## amorphous InGaZnO4 of low density (5.24 g/cm³), O atom (bonded to 1 Ga and 3 Zn; 3.22 Å from the defect) at an O vacancy holding one H (charge -1; as H on metal; the missing O was bonded to 1 Ga and 2 Zn; nearest metals Zn at 1.3 Å, Zn at 1.6 Å, Ga at 1.7 Å, In at 3.1 Å and Zn at 3.5 Å)
DFT-r2SCAN results
remark: such values missed their lab check; a learned potential made the glass; metals trap two of the electrons, and in HSE06 such forms are almost never as stable as charge +1; the sign means little, as η is near 1
¹⁷O quadrupole coupling C_Q (eQV_zz/h): -1.92 MHz
asymmetry parameter η of the electric field gradient tensor: 0.91